monoclinic HfO2 (space group P21/c), W on Hf's site next to Zr on Hf's site, charge +1, spin 1/2, about C1 symmetry, nucleus: Hf with 7 O at 2.04 to 2.28 Å, 3.41 Å from the atom with the most spin by r2SCAN on HSE06 geometries => net spin on the atom (in its Voronoi cell) 0.008 electrons
AlH2(CH3)* dissociation into AlH2* and CH3* on the Al/Ru-terminated RuAl(110) surface by RPBE//rev-vdW-DF2 (remark: this method puts whole depositions too far uphill; a bond is so stretched that an adsorbate may be little more than its pieces) => reaction energy (each species adsorbed separately) 1.12 eV
hydroxylated α-Al2O3(0001) surface bearing 15.3 bridging OH per nm², reaction O-H* + O-Si(OH)3* → (O)2Si(OH)2* + H2O (condensation; following O-H* + SiCl4 → O-SiCl3* + HCl and then O-SiCl3* + H2O → O-SiCl2(OH)* + HCl and then O-SiCl2(OH)* + H2O → O-SiCl(OH)2* + HCl and then O-SiCl(OH)2* + H2O → O-Si(OH)3* + HCl; the grafted Si is bonded to one O of the surface), 1.37 nm² cell by r2SCAN+rVV10 => length of the new Si-O bond in the product 1.60 Å
the gas-phase ligand exchange Rh(hfac)(CO)2 + SiH2Cl2 → RhH(CO)2 + SiHCl2OC(CF3)(CHC(CF3)(O)), hfac: hexafluoroacetylacetonate by ωB97X-D3(BJ) => activation entropy at 298 K and 1 bar (from separated reactants, singlet path) -183.9 J/(mol K), zero-point contribution to the activation enthalpy (from separated reactants, singlet path) 3.3 kJ/mol
amorphous In-Ga oxide (In:Ga = 1:2), In atom (bonded to 6 O; to 5 O without the defect; 3.89 Å from the defect) at an O vacancy (charge +2; the missing O was bonded to 3 In and 1 Ga; nearest metals In at 2.3 Å, In at 2.3 Å, Ga at 2.5 Å, In at 2.9 Å and Ga at 3.6 Å) by DFT (r2SCAN) (remark: not checked against measurements; a learned potential made the glass; includes a lasting rearrangement of the glass; without the cell's charged background, about 0.2 eV higher per unit of positive charge; with the core hole its sign may differ) => initial-state In 1s binding-energy shift (relative to its element's mean in the defect-free film) 0.22 eV, initial-state In 1s binding-energy shift (relative to the same atom without the defect) 0.16 eV
amorphous In-Zn mixed oxide with a molar In-to-Zn ratio of 1:1, O atom (bonded to 3 In and 1 Zn; 3.85 Å from the defect) at an O vacancy (charge +2; the missing O was bonded to 2 In and 2 Zn; nearest metals Zn at 2.1 Å, In at 2.3 Å, Zn at 2.5 Å, In at 3.0 Å and In at 3.6 Å) by DFT (r2SCAN) (remark: not checked against measurements; a learned potential made the glass; includes a lasting rearrangement of the glass; without the cell's charged background, about 0.2 eV higher per unit of positive charge; with the core hole its sign may differ) => initial-state O 1s binding-energy shift (relative to its element's mean in the defect-free film) 0.39 eV, initial-state O 1s binding-energy shift (relative to the same atom without the defect) 0.24 eV
(101)-oriented α-cristobalite SiO2 with surface concentrations of 2.4 × 10¹⁴ OSi(CH3)3/cm² and 2.4 × 10¹⁴ OH/cm², Nb atom (bonded to 5 Cl, and to O of the surface) of intact adsorbed NbCl5, coverage 0.61 per nm² by PBEsol ΔSCF on r2SCAN+rVV10 geometries (remark: not checked against measurements; one of several forms of this termination; less sure, as electrons probably drifted into a level that the hole pulls down; less sure for a transition metal in a compound) => core-level Nb 3d5/2 binding-energy shift (relative to Nb bonded to 5 Cl in gaseous NbCl5) -1.79 eV
H2O2(ads) on Ir(111) precovered with cyclopentadienyl (Cp) groups at 1.9 per nm², 1.61 nm² cell by RPBE//rev-vdW-DF2 (remark: the same calculation in rev-vdW-DF2 missed its lab check on clean surfaces; the layer has a lower arrangement that the search missed; the clean surface's cell may differ in width) => change in adsorption energy from the clean surface (positive if weaker) 0.18 eV
amorphous In-Ga mixed oxide with a molar In-to-Ga ratio of 2:1, In atom (bonded to 5 O at 2.07 to 2.23 Å), defect-free, quenched sample 5 by r2SCAN with semicore states (remark: such values missed their lab check, which had only other elements; a learned potential made the glass; the sign means little, as η is near 1) => quadrupole coupling C_Q of ¹¹⁵In 214 MHz
bare Pd(111), O atom (in C5MoO5; bonded to C; O-C 1.14 Å) of reacted Mo(CO)6 (split into C5MoO5 (on Pd) and CO (on Pd)), coverage 0.95 per nm² by PBEsol ΔSCF on r2SCAN+rVV10 geometries (remark: not checked against measurements; other products may be lower; a charge-transfer final state, so the main line may lie higher) => core-level O 1s binding-energy shift (relative to O bonded to C in gaseous hexacarbonylmolybdenum, after adding the adsorbate-free surface's work function) -2.19 eV
H interstitial near the polar-face interfaces of SiO2 on 4H-SiC, model 3, 3.1 Å into the amorphous SiO2 from interface 1, the Si face, (0001), of 4H-SiC against SiO2, bonded to 1 O at charge +1, bonded to 1 Si at charge -1, Fermi level at the VBM of 4H-SiC, against H2 molecules by DFT (r2SCAN) (remark: one site in one model; its depth differs with its charge; not checked against measurements) => formation energy (charge +1) -0.08 eV
Br-terminated Si(100)-(2×1) (one Br per dimer atom), one impact of a neutral 25 eV Ne atom, incident along the normal, aimed at a point 0.1 Å from the highest Si atom, on a line that passes 0.77 Å from Br 2.1 Å above the top and 0.10 Å from Si at the top, slab at 0 K, depths below the host's highest atom, negative above it by r2SCAN molecular dynamics (remark: one trajectory, not a mean) => distance from the projectile to its nearest atom (at 27.1 fs) 2.19 Å, distance from the projectile to its nearest atom (at 33.1 fs) 1.66 Å, distance from the projectile to its nearest atom (at 42.5 fs) 1.90 Å, distance from the projectile to its nearest atom (at 49.8 fs) 2.69 Å, distance from the projectile to its nearest atom (at 63.7 fs) 3.52 Å, distance from the projectile to its nearest atom (at 70.6 fs) 3.76 Å
amorphous In-Ga-Zn-O (In:Ga:Zn = 1:1:2), O atom (bonded to 2 In and 2 Zn; 3.11 Å from the defect) at interstitial H (charge -1; as a hydroxyl; nearest metals Zn at 2.4 Å, Zn at 2.4 Å, Zn at 2.5 Å, Zn at 2.8 Å and In at 2.9 Å) by HSE06 on r2SCAN geometries (remark: such values missed their lab check; a learned potential made the glass; it may ionize in a larger cell; metals trap two of the electrons, and in HSE06 such forms are almost never as stable as charge +1; includes a lasting rearrangement of the glass) => quadrupole coupling C_Q of ¹⁷O 2.12 MHz
amorphous In-Ga-Zn-O (In:Ga:Zn = 5:1:6), O atom (bonded to 2 In and 2 Zn; 3.62 Å from the defect) at two interstitial H from a split H2 (charge 0; as one H on metal and a hydroxyl; the metals nearest to either H are Zn at 1.7 Å, Zn at 1.8 Å, In at 2.7 Å, Zn at 2.7 Å and Zn at 2.7 Å) by LAK on r2SCAN geometries (remark: such values missed their lab check; a learned potential made the glass) => quadrupole coupling C_Q of ¹⁷O -1.88 MHz
ferroelectric o-phase (Pca21) Hf0.5Zr0.5O2 (001) layer between two grounded W (110) contacts, 8 cation planes thick, ordered alloy, bcc W strained to fit the film, abrupt single-domain model, polarization counted from cubic fluorite, with Sr in place of all the outermost cations and 1 O removed for each outermost cation at its top interface, polarized toward the top interface by r2SCAN+rVV10 (remark: not checked against measurements; the film became distorted at an interface) => out-of-plane polarization in the film's middle as a share of the bulk's 120 %
cubic Mo3Al (space group Pm-3n), Cu diffusing by the vacancy mechanism, on Mo's site, paired with a vacancy of Mo by PBEsol on r2SCAN geometries (remark: not checked against measurements; an upper bound; activation energies built on it missed their lab check) => migration barrier (along [010]) 3.16 eV, upper bound on the migration barrier (in all three dimensions) 3.33 eV, top of the highest hop in which the guest moves (above the lowest guest-vacancy pair) 1.80 eV
Ti-substituted Pca2₁ HfO2, 6.25% of cation sites, (001) film at +2% biaxial strain, one quasi-random Hf30Ti2O64 cell, uniform polarization reversal through the tetragonal structure by DFT-LDA (remark: not checked against measurements; the tetragonal structure is no minimum here, so the path may pass by others) => energy of the reversed state relative to the start, with the dopants left in place 2.1 meV per formula unit, spontaneous polarization (half the charge switched along c) 49.5 μC/cm²
H/4H-SiC(0001) at a coverage of one H on every surface Si site, etch step (*C)SiH3 + H(g) → *C• + SiH4(g) (H• breaking the last Si-C back bond, from the Si side; once the site has reacted with 2 H2), 0.98 nm² cell by RPBE//r2SCAN+rVV10 (remark: r2SCAN+rVV10 missed its lab check on barriers; a lower path may exist; may include the relief of strain in an etched pit; on the hexagonally stacked one of this polytype's two terraces; semilocal DFT tends to lower or remove radicals' barriers) => reverse barrier (from the adsorbed products) 2.76 eV
thermal ALD of Mo5Si3 on Si-terminated Mo5Si3(110) from MoCl5, then SiH3Cl, doses: 10 Pa for 2 s then 100 Pa for 10 s, with 5 s purges by a mean-field microkinetic model on rev-vdW-DF2 (worse than guessing on published processes) (remark: this model missed its lab check; some by-products' volatility is assumed; no growth of Mo5Si3; that may be false, as this functional puts deposition too far uphill) => net Mo growth per cycle (100 °C) 0.00 atoms/nm², net Si growth per cycle (100 °C) 0.00 atoms/nm²
polar Pca2₁ ZrO2 containing Nd on 6.25% of cation sites together with compensating O-site vacancies on 1.56% of O sites, (111) film at +2% biaxial strain, one quasi-random Zr30Nd2O63 cell by r2SCAN+rVV10 => mean Born effective charge of Nd 4.16 e, mean Born effective charge of Zr 5.35 e, mean Born effective charge of O -2.68 e
gas-phase reaction Hf(MeCp)2(CH3)2 + cyclo[OSiH2OSiH2OSiH2] → Hf(OSiH2OSiH2OSiH2(cyclo[C(CH3)CHCHCHCH]))(MeCp)(CH3)2, second reactant: a molecular model of a siloxane ring of three Si; surface modeled: silica by ωB97M-V//ωB97X-D3(BJ) (remark: another of the model's groups binds in the highest saddle, which may lie too low) => Eckart tunneling factor at the highest transition state (100 °C) 1, Eckart tunneling factor at the highest transition state (200 °C) 1, Eckart tunneling factor at the highest transition state (300 °C) 1, Eckart tunneling factor at the highest transition state (400 °C) 1
wurtzite AlN with Mg on 16.7% of the cation sites and Si on 16.7% of the cation sites, (0001) film at -1% biaxial strain, one quasi-random Al32Mg8Si8N48 cell, lowest unconstrained path found for polarization reversal in 48 formula units by r2SCAN+rVV10 => volume per cation site (at the transition state) 20.99 Å³, c/a ratio (at the transition state) 1.651, calculated band gap (at the transition state) 3.48 eV
reactant complex (RC) of the protolysis IrCl(CO)3(g) + H2O2(g) → Ir(OOH)(CO)3(g) + HCl(g), singlet by ωB97X-D3(BJ) => entropy at 298 K and 1 bar relative to the separated reactants -134.4 J/(mol K), total Hirshfeld charge on the first reactant's atoms 0.05 e
initially bare NbN(100), after replacing 7.7 N per nm² by 3 F each, reaction N(surface) + 3/2 F2(g) → 3 F(surface) + 1/2 N2(g), 0.78 nm² cell by RPBE//r2SCAN+rVV10 (remark: not checked against measurements; a rebuilt layer, which a real surface needn't reach; r2SCAN+rVV10's magnetism here may be an artefact; the slab may be too thin) => mean reaction energy (from zero up to this coverage) -9.82 eV